{"formula": "interstitial H in amorphous In2O3 (in cells of 150 atoms)", "xc": "DFT-r2SCAN", "remark": "a learned potential made the glass; not checked against measurements; the RPA puts such levels lower in energy; some of its traps are shallow in r2SCAN, and may ionise in a larger cell", "transition energy E(+1/-1), standard deviation over sites [eV]": 0.33, "spread (1σ) of the +1/-1 defect transition level over sites, once any downhill hop has occurred in each charge state [eV]": 0.31}
{"formula": "oxygen vacancy in amorphous mixed In–Sn oxide, metal ratio In:Sn = 5:1", "xc": "HISS", "remark": "a learned potential made the glass; not checked against measurements; some of its traps are shallow in r2SCAN, and may ionise in a larger cell; leaves out sites that trap nothing; at some sites another trap is over 1 eV lower", "transition energy E(+2/0), standard deviation over sites [eV]": 0.50, "spread (1σ) of the +2/0 defect transition level over sites, once any downhill hop has occurred in each charge state [eV]": 0.42, "standard deviation over sites of the +2/0 transition level, both charges at one site [eV]": 0.56}
{"formula": "H at an O vacancy site in amorphous In Sb oxide with In and Sb in the atomic ratio 5:1", "xc": "HISS", "remark": "a learned potential made the glass; not checked against measurements; some of its traps are shallow in r2SCAN, and may ionise in a larger cell", "transition energy E(+1/-1), standard deviation over sites [eV]": 0.14, "spread (1σ) of the +1/-1 defect transition level over sites, once any downhill hop has occurred in each charge state [eV]": 0.14}
{"formula": "H at an O vacancy site in amorphous Sn Zn oxide with Sn and Zn in the atomic ratio 1:1", "xc": "DFT-HSE06", "remark": "a learned potential made the glass; not checked against measurements; the RPA puts such levels lower in energy; some of its traps are shallow in r2SCAN, and may ionise in a larger cell", "transition energy E(+1/-1), standard deviation over sites [eV]": 0.36, "spread (1σ) of the +1/-1 defect transition level over sites, once any downhill hop has occurred in each charge state [eV]": 0.23}